Simulation summary

trigonal RbNaAg<sub>2</sub>Se<sub>2</sub> (P-3m1, #164) was studied in r2SCAN+rVV10, where its distance between the nearest silver and selenium atoms equals 2.63 Å, its distance between the nearest sodium and silver atoms equals 3.05 Å and its distance between the nearest rubidium and selenium atoms equals 3.53 Å.

Within DFT (r2SCAN), hexagonal Sc<sub>3</sub>Cu<sub>4</sub>Ge<sub>2</sub> (P-62m, #189) is found to have a closest Cu–Cu contact distance of 2.49 Å, a distance between the nearest copper and germanium atoms of 2.53 Å and a distance between the nearest scandium and copper atoms of 2.65 Å.

tetragonal La<sub>3</sub>Pd<sub>4</sub>Pt<sub>2</sub>Si<sub>6</sub> (P4mm, #99) was studied in DFT (r2SCAN), where its distance between the nearest palladium and silicon atoms equals 2.46 Å, its distance between the nearest platinum and silicon atoms equals 2.46 Å and its distance between the nearest lanthanum and silicon atoms equals 3.24 Å.

La2NiAl10 (I4/mmm) was studied in DFT (r2SCAN), where its closest Al–Al contact distance equals 2.52 Å, its distance between the nearest nickel and aluminum atoms equals 2.52 Å and its distance between the nearest lanthanum and aluminum atoms equals 3.26 Å.

Within DFT (r2SCAN), La2IrPtC (P4/mmm) is found to have a distance between the nearest iridium and carbon atoms of 1.91 Å, a distance between the nearest lanthanum and carbon atoms of 2.66 Å and a distance between the nearest lanthanum and platinum atoms of 3.28 Å.

Pu2NaCs3I9 (C2/m) was studied in r2SCAN+U, where its distance between the nearest sodium and iodine atoms equals 3.08 Å, its distance between the nearest plutonium and iodine atoms equals 3.10 Å and its distance between the nearest cesium and iodine atoms equals 4.12 Å.

Within DFT (r2SCAN), tetragonal Y<sub>5</sub>Cu<sub>4</sub>Au (P4/mmm, #123) is found to have a distance between the nearest yttrium and copper atoms of 3.00 Å and a distance between the nearest yttrium and gold atoms of 3.08 Å.

TiCuGa (Imma) was studied in DFT (r2SCAN), where its closest Cu–Cu contact distance equals 2.45 Å, its distance between the nearest copper and gallium atoms equals 2.46 Å and its distance between the nearest titanium and gallium atoms equals 2.87 Å.

monoclinic DyUSe<sub>4</sub> (C2/m, #12) was studied in r2SCAN+rVV10, where its distance between the nearest uranium and selenium atoms equals 2.72 Å and its distance between the nearest dysprosium and selenium atoms equals 2.85 Å.

Y2Mn5B4 (Fmmm) was studied in DFT (r2SCAN), where its distance between the nearest manganese and boron atoms equals 2.03 Å and its distance between the nearest yttrium and boron atoms equals 2.81 Å.

orthorhombic SrPd<sub>3</sub>Ge (Imma, #74) was studied in DFT (r2SCAN), where its distance between the nearest palladium and germanium atoms equals 2.48 Å and its distance between the nearest strontium and palladium atoms equals 3.12 Å.

Within r2SCAN+rVV10, KAgZn2Cl6 (C2/c) is found to have a distance between the nearest zinc and chlorine atoms of 2.23 Å, a distance between the nearest silver and chlorine atoms of 2.52 Å and a distance between the nearest potassium and chlorine atoms of 3.03 Å.